First-principles data

[r2SCAN+SOC] Sn2Si5Ge7 (space group Cm), Al substituting for Si (site 3 of 3), 1 in 10 (remark: doubtful: it includes the strain energy of another functional's geometry): ΔE_sub = 0.08 eV
[DFT-PBEsol] monoclinic In3Al2PAs4 (space group Cm), gallium substitutional on aluminum (site 2 of 2), 1 in every 6 substituted: ΔE_sub = 0.28 eV
[r2SCAN+SOC] tetragonal BaPtSi3 (space group I4mm), calcium substitutional on barium, 1 in every 5 substituted (remark: doubtful: it includes the strain energy of another functional's geometry): ΔE_sub = -0.07 eV
[SevenNet-0+D3(BJ) (machine-learned potential)] Ga4Al4As3Sb5 (space group P1), Te substituting for Sb (site 5 of 5), 1 in 10: ΔE_sub = -0.33 eV
[DFT-PBE] monoclinic cesium dihydrogen phosphate (space group P2_1/m), silicon substitutional on phosphorus, 1 in every 4 substituted: ΔE_sub = 0.74 eV
[PET-OMat-S (machine-learned potential)] trigonal Si6CGe5 (space group P3m1), arsenic substitutional on germanium (site 1 of 5), 1 in every 15 substituted: ΔE_sub = 0.17 eV
[DFT-PBE] orthorhombic SrCuO2, barium substitutional on strontium, 1 in every 8 substituted (remark: doubtful: it includes the strain energy of another functional's geometry): ΔE_sub = 0.46 eV
[SevenNet-0 (machine-learned potential)] monoclinic ordered Si2.5Ge0.5N4 (space group Pm), carbon substitutional on nitrogen (site 5 of 8), 1 in every 16 substituted: ΔE_sub = 3.32 eV
[DFT-PBE] monoclinic ordered Ga0.25Al0.75As (space group Pm), indium substitutional on gallium, 1 in every 4 substituted: ΔE_sub = 0.28 eV
[DFT-PBE] trigonal Pb3GeSi3C5 (space group P3m1), bismuth substitutional on lead (site 1 of 3), 1 in every 9 substituted: ΔE_sub = 0.73 eV
[MACE-MPA-0 (machine-learned potential)] monoclinic SnSi5 (space group P2/m), indium substitutional on tin, 1 in every 4 substituted: ΔE_sub = 0.35 eV
[SevenNet-0 (machine-learned potential)] trigonal ZrTiSe2S2 (space group P3m1), phosphorus substitutional on sulfur (site 3 of 4), 1 in every 12 substituted (remark: doubtful: it includes the strain energy of another functional's geometry): ΔE_sub = 1.93 eV
[DFT-PBEsol] cubic aluminum nitride (space group Fm-3m), oxygen substitutional on nitrogen, 1 in every 16 substituted: ΔE_sub = 1.03 eV
[DFT (LDA)] C15 ZrMo2 (space group Fd-3m), tantalum substitutional on zirconium, 1 in every 8 substituted (remark: doubtful: it includes the strain energy of another functional's geometry): ΔE_sub = 0.64 eV
[PBE+D3(BJ)] hexagonal TaWSe4 (space group P-6m2), phosphorus substitutional on selenium (next to 3 W), 1-in-16 doping, with +0.5% equibiaxial strain parallel to (0001): ΔE_sub = 1.05 eV
[DFT (LDA)] tetragonal ordered Cd0.5Hg0.5S (space group P-4m2), gold substitutional on cadmium, 1 in every 8 substituted: ΔE_sub = 2.00 eV
[MACE-MPA-0 (machine-learned potential)] tetragonal PdAu2Cu5 (space group P4/mmm), lithium substitutional on gold (next to 8 Cu and 4 Pd), 1 in every 8 substituted: ΔE_sub = -0.35 eV
[DFT-PBE] monoclinic In5AlP4As2 (space group Cm), tin substitutional on indium (site 5 of 5), 1 in every 15 substituted (remark: doubtful): ΔE_sub = 0.84 eV
[DFT-PBE] alpha-quartz SiO2 (space group P3121), Al substituting for Si, 1 in 9: ΔE_sub = 2.26 eV
[r2SCAN+rVV10] In3Ga3Se2Te4 (space group Cm), Br substituting for Te (site 2 of 4), 1 in 12 (remark: doubtful: it includes the strain energy of another functional's geometry): ΔE_sub = 0.21 eV
[DFT-r2SCAN] antifluorite lithium selenide (space group Fm-3m), arsenic substitutional on selenium, 1 in every 16 substituted: ΔE_sub = 3.33 eV
[DFT-PBEsol] monoclinic ordered Zr0.25Ti0.75O2 (space group Pm), gallium substitutional on titanium (site 1 of 3), 1 in every 6 substituted: ΔE_sub = 6.27 eV
[DFT-r2SCAN] monoclinic ordered Zr0.25Ti0.75Si (space group Pm), silver substitutional on titanium (site 2 of 3), 1 in every 12 substituted: ΔE_sub = 3.44 eV
[DFT (LDA)] tetragonal Ca4BiAs (space group I4mm), nickel substitutional on arsenic, 1 in every 5 substituted (remark: doubtful: it includes the strain energy of another functional's geometry): ΔE_sub = 4.20 eV
[DFT-PBEsol] orthorhombic MgAl3 (space group Cmmm), zinc substitutional on aluminum (next to 8 Al and 4 Mg), 1 in every 24 substituted: ΔE_sub = 0.05 eV
[SevenNet-0+D3(BJ) (machine-learned potential)] monoclinic ordered Ge1.5Si1.5N4 (space group Cc), aluminum substitutional on germanium (site 1 of 3), 1 in every 6 substituted: ΔE_sub = -1.32 eV
[PET-OMAD-S+D3(BJ) (machine-learned potential)] monoclinic Cd4Hg2S5Se (space group Cm), chlorine substitutional on sulfur (site 1 of 5), 1 in every 15 substituted: ΔE_sub = -0.13 eV
[DFT-r2SCAN] hexagonal Lu8Te (space group P-62m), lanthanum substitutional on lutetium (13-fold site), 1 in every 24 substituted: ΔE_sub = 0.32 eV
[AM05] tetragonal Mg2AgCuAs2 (space group P-4m2), phosphorus substitutional on arsenic, 1 in every 8 substituted (remark: doubtful: it includes the strain energy of another functional's geometry): ΔE_sub = -0.02 eV
[DFT-PBEsol] rhombohedral ordered Hf0.2Ti0.8N (space group R-3m), phosphorus substitutional on nitrogen (site 2 of 3), 1 in every 20 substituted: ΔE_sub = 3.71 eV
[r2SCAN+D3(BJ)] Hf2SSe3 (space group Pm), Sb substituting for Se (site 1 of 3), 1 in 12: ΔE_sub = 3.09 eV
[DFT (LDA)] stannite CZTSe, sulfur substitutional on selenium, 1 in every 16 substituted (remark: doubtful: it includes the strain energy of another functional's geometry): ΔE_sub = -0.53 eV